formula; symmetry; system; theory; remark; result
NdCuS2; P21/c; Mg on Cu's site, in the growth that favours it most; r2SCAN with HSE06 band edges; -; "ΔEf(q = +1) with the Fermi energy at the VBM 0.01 eV; ΔEf(q = 0) with the Fermi energy at the VBM 2.06 eV"
tetragonal ZnCa₂N₂; No. 139; Zn-site vacancy; r2SCAN with HSE06 band edges; -; "number of singly occupied orbitals in the +3 charge state 1; number of singly occupied orbitals in the +2 charge state 2; number of singly occupied orbitals in the +1 charge state 1; number of singly occupied orbitals in the 0 charge state 0.00; number of singly occupied orbitals in the -2 charge state 0.00"
monoclinic TiSrSiO₅; No. 15; substitutional Nb impurity at the Ti site; r2SCAN with HSE06 band edges; further charges may be stable; "number of singly occupied orbitals in the +1 charge state 0.00; number of singly occupied orbitals in the 0 charge state 1"
pyrochlore Sc₂Si₂O₇; -; substitutional Al impurity at the Si site; r2SCAN with HSE06 band edges; further charges may be stable; free-to-bound emission linewidth at 300 K (electron capture in charge state 0) 0.72 eV
tetragonal AgCsF₃(101) surface; No. 140; top layer half a layer of F, then half a layer of Ag, half a layer of F and CsF, from the bulk band edges; DFT-HSE06; -; conduction band minimum below the vacuum level 5.05 eV
orthorhombic Nb₃LiO₈; No. 63; Li-site vacancy, under the most favorable growth conditions for the defect; r2SCAN with HSE06 band edges; further charges may be stable; formation energy with the Fermi level at midgap 1.56 eV
orthorhombic HfO₂; No. 29; H-vacancy pair (Hᵢ–V_{Hf}); PBE0; "the host may rearrange around v_Hf–H_i(+1); the host may rearrange around v_Hf–H_i(0)"; (+1/0) CTL above the VBM 1.74 eV
monoclinic Ti₂PbO₆; No. 12; Ti-on-Pb antisite; r2SCAN with HSE06 band edges; further charges may be stable; "(+4/0) CTL above the VBM 1.21 eV; (+4/0) CTL below the CBM 1.01 eV; (0/-2) CTL above the VBM 1.85 eV; (0/-2) CTL below the CBM 0.38 eV"
rhombohedral Bi₃Sn(112̄0) surface; No. 166; top layer half a layer of SnBi, then 2 Bi; r2SCAN+rVV10; -; E_vac − EF 4.25 eV
filled skutterudite Ru₄SrSb₁₂(110) surface; -; top layer Sb, then 2 Sb and, on the other side, top layer 2 Sb, then Ru₂Sb₂; DFT-r2SCAN; -; "average surface formation energy 0.98 J/m²; directionally averaged mean tensile surface stress f 0.1 N/m"
monoclinic Mg₂SrBa₈(403̄) surface; No. 12; top layer Ba₂Mg, then 2 Ba; DFT-r2SCAN; -; surface relaxation Δz of the outer Mg atoms (relative to the slab center, outward positive) -0.44 Å
Mg2VN3; Cmc21; interstitial H; DFT-HSE06; -; "(+1/0) CTL above the VBM 2.14 eV; donor ionization energy (+1/0) 0.91 eV"